DFT results

Formula	Symmetry	Case	lab value	Functional	Remark	Result
Zn2CaO3	C2	-	-	PBE0@PBE	-	theoretical energy band gap 4.15 eV
Ti2TaZrSi4	Pmmm	6 GPa	-	DFT-r2SCAN	-	near-Fermi-level density of states (DOS, window half-width ≈ 0.2 eV) 0.477 states/eV per atom
CrCaCl5	C2/c	AFM, alternating (001) planes	-	RPBE+U	-	theoretical minimum direct band gap 1.849 eV
ordered GaP0.5Sb0.5	R3m	(0001) biaxial strain, ε_∥ = -3%, ε_⊥ = 0	-	revTPSS	-	near-Fermi-level density of states (DOS, window half-width ≈ 0.2 eV) 0.037 states/eV per atom; strain energy 21.93 meV per atom; avg. in-plane stress (+ = tension) -5.110 GPa
ZrTi3N4	Imma	-	-	DFT (LDA)	doubtful: it includes the strain energy of another functional's geometry	relative energy vs. P4/mmm ordering -0.199 meV per atom
InAl2As3	P3m1	-	-	B3PW91	-	theoretical energy band gap 2.02 eV
ordered Zn0.5Cd0.5S0.5Se0.5	Pm	-2% uniaxial strain parallel to [010]	-	DFT-PBEsol	-	CBM effective mass 0.10 mₑ
rutile TiO2	P42/mnm	-	formation enthalpy = -944.75 kJ/mol (rutile, 298.15 K, oxygen combustion calorimetry)	DFT-PBE	doubtful: it includes the strain energy of another functional's geometry	enthalpy of formation -3.01 eV/atom
VLiK2S4	Fddd	biaxially strained by -1% in the (001) plane	-	PBEsol+U	-	CBM effective mass 1.81 mₑ
Zr2TaNbN4	Pmm2	+1% biaxial strain in the (001) plane	-	DFT-PBEsol	-	near-Fermi-level density of states (DOS, window half-width ≈ 0.2 eV) 0.324 states/eV per atom; strain energy 4.057 meV per atom; avg. in-plane stress (+ = tension) 6.118 GPa
VHf2N3	P21/m	ferromagnetic	-	HSEsol	-	magnetic moment per atom 0.36 Bohr magnetons per atom
AlCuRu	F-43m	-	-	PET-MAD-S 1.6 (machine-learned potential)	-	frequency of the lowest Γ-point optical mode (negative values denote imaginary frequencies) 206.6 cm-1